{"formula": "TaRuAs", "sg": "F-43m", "xc": "r2SCAN", "highest polar longitudinal frequency [cm-1]": 305}